DFT results

formula & symmetry & system & experiment & functional & result \\
\hline
MgCd$_2$Zn$_3$S$_6$ & Cm & neutral antisite Zn on the Cd sublattice (site 1 of 2), supercell of 36 atoms & - & hybrid DFT (HSE06) & calculated largest spacing between adjacent energy levels near the Fermi level 2.985 eV; calculated energy gap between occupied and unoccupied states 2.985 eV \\
In$_5$As$_3$S$_3$ & Pm & - & - & optB86b-vdW & calculated largest spacing between adjacent energy levels near the Fermi level 0.201 eV; calculated energy gap between occupied and unoccupied states 0.201 eV \\
Fr$_3$Cu$_3$As$_2$ & R-3m & neutral Cu vacancy, supercell of 32 atoms & - & hybrid DFT (HSE06) & calculated largest spacing between adjacent energy levels near the Fermi level 1.225 eV; calculated energy gap between occupied and unoccupied states 0.000 eV \\
KLiCd3O4 & Cm & - & - & hybrid DFT (HSE06) & calculated largest spacing between adjacent energy levels near the Fermi level 2.050 eV; calculated energy gap between occupied and unoccupied states 2.050 eV \\
orthorhombic BeSiN2 & Pna21 & Pt substituting for Si, 1 in 8 & - & HSEsol & calculated largest spacing between adjacent energy levels near the Fermi level 2.885 eV; calculated energy gap between occupied and unoccupied states 1.563 eV \\
ordered GaSe$_{0.5}$S$_{0.5}$ & R3m & substitutional Sb impurity at the S site, site fraction 1/7 & - & rev-vdW-DF2 & calculated largest spacing between adjacent energy levels near the Fermi level 0.462 eV; calculated energy gap between occupied and unoccupied states 0.000 eV \\
rock salt lead telluride & Fm-3m & substitutional Zn impurity at the Pb site, site fraction 1/16 & undoped PbTe (NaCl type, Fm-3m): band gap = 0.29 eV (at L) & M06-2X & calculated largest spacing between adjacent energy levels near the Fermi level 3.762 eV; calculated energy gap between occupied and unoccupied states 3.762 eV \\
MoVTe$_4$ & P-3m1 & - & - & r²SCAN0 & calculated largest spacing between adjacent energy levels near the Fermi level 1.230 eV; calculated energy gap between occupied and unoccupied states 1.230 eV; maximum site-projected spin moment 1.699 Bohr magnetons \\